Computed values

Within r2SCAN+rVV10//rev-vdW-DF2, N2H4 on C6H6/Mo(110) at a precoverage of 1.7 C6H6/nm² (1.75 nm² cell) (remark: the same calculation in rev-vdW-DF2 missed its lab check on clean surfaces; the clean surface's cell may differ in width) is found to have an E_ads − E_ads(clean surface), positive if weaker of 0.42 eV.
adsorbed Rh(CH2CHCH2)3 on Rh(211) with preadsorbed O at 7.9 atoms/nm² (1.78 nm² cell) was studied in r2SCAN+rVV10//rev-vdW-DF2 (remark: the same calculation in rev-vdW-DF2 missed its lab check on clean surfaces; an adsorbed state may be short-lived; it may split as it lands; the slab's lower magnetic state isn't used; it binds differently on the clean surface), where its E_ads − E_ads(clean surface), positive if weaker equals 2.46 eV.
SiHCl2 adsorbed on Si-terminated C54-TiSi2(111) precovered with 10.3 CH3 per nm² (1.36 nm² cell) was studied in r2SCAN+rVV10//rev-vdW-DF2 (remark: the same calculation in rev-vdW-DF2 missed its lab check on clean surfaces; the surface itself rearranges; includes a transfer of charge that depends on the cell, and is probably overstated; the layer has a lower arrangement that the search missed; may include a further rebuilding of the surface; it binds differently on the clean surface), where its E_ads − E_ads(clean surface), positive if weaker equals 1.69 eV.
Within rev-vdW-DF2, adsorbed HCOOH on Ru(10-15) with preadsorbed O at 8.9 atoms/nm² (1.35 nm² cell) (remark: this method missed its lab check on clean surfaces; an adsorbed state may be short-lived; the search may have missed a lower arrangement of the layer) is found to have an E_ads − E_ads(clean surface), positive if weaker of 0.34 eV.
HCOOH adsorbed on Ir(211) precovered with 1.6 (Cp) per nm² (1.82 nm² cell) was studied in RPBE//rev-vdW-DF2 (remark: the same calculation in rev-vdW-DF2 missed its lab check on clean surfaces; the clean surface's cell may differ in width), where its E_ads − E_ads(clean surface), positive if weaker equals 0.15 eV.
Within r2SCAN+rVV10//rev-vdW-DF2, Si2H6 adsorbate on CoSi2(111) (Si termination) precovered with diisopropyl-diazabutadiene at 0.7 nm⁻² (1.49 nm² cell, iPr-dad: 1,4-diisopropyl-1,4-diazabutadiene) (remark: the same calculation in rev-vdW-DF2 missed its lab check on clean surfaces; the clean surface's cell may differ in width) is found to have an E_ads − E_ads(clean surface), positive if weaker of -0.11 eV.
Al(C2H5)3 adsorbed on the Al/Ni-terminated (110) surface of NiAl precovered with 0.6 iPr-amd per nm² (1.64 nm² cell, iPr-amd: N,N'-diisopropylacetamidinate) was studied in r2SCAN+rVV10//rev-vdW-DF2 (remark: the same calculation in rev-vdW-DF2 missed its lab check on clean surfaces; the clean surface's cell may differ in width), where its E_ads − E_ads(clean surface), positive if weaker equals -0.09 eV.
SiHI2 adsorbed on the Ni/Si-terminated (111) surface of NiSi precovered with 1.3 iPr-amd per nm² (1.54 nm² cell, iPr-amd: N,N'-diisopropylacetamidinate) was studied in optB88-vdW//rev-vdW-DF2 (remark: the same calculation in rev-vdW-DF2 missed its lab check on clean surfaces; an adsorbed state may be short-lived; the clean surface's cell may differ in width), where its E_ads − E_ads(clean surface), positive if weaker equals 0.14 eV.